At the DFT (PBEsol) level, TeSe<sub>2</sub> (Fdd2, #43) shows a theoretical band-gap energy of 0.19 eV.

According to B1WC, Ge<sub>2</sub>BiGaTe<sub>5</sub> (Cm, #8) has a theoretical band-gap energy of 0.98 eV.

At the hybrid DFT (HSE06) level, In<sub>5</sub>Al<sub>2</sub>As<sub>4</sub>P<sub>3</sub> (R3m, #160) (+2.25% shear strain between [1-100] and [0001]) shows a theoretical band-gap energy of 1.06 eV.

At the hybrid DFT (HSE06) level, ordered In<sub>0.5</sub>Al<sub>0.5</sub>P (P-4m2, #115) (at 1.5 GPa) shows a theoretical band-gap energy of 2.11 eV. Experimentally, In0.5Al0.5P (alloy, F-43m) has a smallest direct gap of 2.61 eV (film, 6e+17 carriers per cm³, p-type cladding layer in laser structure, photoreflectance).